First-principles data

orthorhombic BaSrPb₂O₆ (Imm2) by LDA (remark: doubtful: the k-points may have missed a band edge, or a crossing of bands) -> calculated band gap Eg 0.4 eV
HfSiC2 (P3m1), P3m1 order with 12% unlike pairs by HSE06@PBE -> calculated band gap Eg 1.5 eV
Ge₄SSeTe₂, 2D slab, under an in-plane biaxial strain of +1% by HSE06@PBE -> calculated band gap Eg 0.9 eV
orthorhombic ordered Zr₁.₅Ti₀.₅N (Imma), ordered Ima2 structure by WC -> calculated band gap Eg 0.0 eV